Within r2SCAN, a neutral interstitial C atom in ZrCoZnIn (No. 216) (32-atom simulation cell, with respect to the elemental phases) is found to have a formation enthalpy of 1.33 eV.

A (100)-oriented surface of Zr2Co2Al (No. 127) (3.4 Å thick layer) was studied in r2SCAN, where its workfunction equals 3.19 eV.

Within HSE06, K2IrO4 (No. 12) (remark: doubtful: differences from other cells or methods may come from unequal k-meshes, smearings or other settings) is found to have a largest single-site spin moment (m_max) of 0.435 μ_B.

YHBrI (R3m) was studied in PET-OMat-S+D3(BJ) (machine-learned potential) (remark: without LO-TO splitting), where its maximum zone-center phonon frequency (no LO-TO splitting) equals 1010 cm-1.

Ba2MoCrO6 (Fm-3m) was studied in r2SCAN (remark: doubtful), where its electronic density of states near the Fermi level (within about 0.4 eV) equals 0.252 states/eV per atom, its degree of spin polarisation around E_F equals -99.11 % and its largest single-site spin moment (m_max) equals 2.393 μ_B.

SnCo3Ge2 (No. 191) was studied in optB86b-vdW, where its electronic density of states near the Fermi level (within about 0.4 eV) equals 0.556 states/eV per atom.

Mg2AgGaSe4 (No. 121) was studied in PET-OMat-S (machine-learned potential), where its atomic volume equals 26.3 Å³/atom.

A neutral Zr antisite on the Ag site in ZrAu6Ag (No. 12) (32-atom supercell) was studied in r2SCAN, where its mean outward relaxation of the nearest neighbours around the defect equals -0.006 angstrom and its maximum host-atom displacement equals 0.071 angstrom.